Compound, Space group, System, Method, Result
Cs2ZnSi, Cmcm, -1% biaxial strain in the (001) plane, GGA-PBEsol, volume 35.6 Å³/atom
Fe5Ga, P-3m1, -, SCAN, magnetization M 2.15 μ_B/atom
Ca4BiTe2Br, P2, -, HSE, E − E(I4/mmm ordering) 9.199 meV/atom
FrKMnF5, Pmmm, -, GGA-PBEsol, bulk modulus K 23 GPa